Calculated properties

monoclinic Au2 O4 Sr3 [No. 12] was studied in r2SCAN, where its atomic volume equals 18.6 Å³ per atom.
Within r2SCAN, orthorhombic O5 Rh2 Zn1 [No. 62] is found to have an atomic volume of 10.8 Å³ per atom.
Within r2SCAN+rVV10, orthorhombic Bi3 Cr2 [No. 71] is found to have an atomic volume of 25.1 Å³ per atom.
orthorhombic Ba1 O4 Ti2 [No. 51] was studied in r2SCAN+U, where its atomic volume equals 14.6 Å³ per atom.
Within r2SCAN+rVV10, triclinic Bi1 Fe1 In1 Te4 [No. 2] is found to have an atomic volume of 32.8 Å³ per atom.
Within r2SCAN+rVV10, monoclinic As1 Bi3 Cr1 [No. 15] is found to have an atomic volume of 28.7 Å³ per atom.
orthorhombic Co1 Ru2 S6 [No. 61] was studied in r2SCAN+rVV10, where its atomic volume equals 14.6 Å³ per atom.
monoclinic In1 O5 Rh1 Ti1 [No. 9] was studied in r2SCAN, where its atomic volume equals 11.4 Å³ per atom.
Within r2SCAN+rVV10, AgCuSF6 [Cmcm] is found to have an atomic volume of 14.2 Å³ per atom.
monoclinic Ir1 Ni2 O5 [No. 15] was studied in r2SCAN+U, where its atomic volume equals 9.8 Å³ per atom.
cubic Ba1 O3 Tc1 [No. 221] was studied in PBEsol, where its atomic volume equals 12.7 Å³ per atom.
SrYO2 [C2/m] was studied in r2SCAN, where its atomic volume equals 19.2 Å³ per atom.
triclinic Cu1 O6 V2 Zn1 [No. 2] was studied in r2SCAN+U, where its atomic volume equals 12.2 Å³ per atom.
cubic Ta1 Zn2 [No. 227] (nonmagnetic calculation) was studied in r2SCAN, where its atomic volume equals 14.5 Å³ per atom.
orthorhombic As2 Cr1 Sn1 Sr1 [No. 57] was studied in r2SCAN+rVV10, where its atomic volume equals 24.2 Å³ per atom.
Within r2SCAN, orthorhombic B2 C2 Sc1 [No. 55] is found to have an atomic volume of 9.2 Å³ per atom.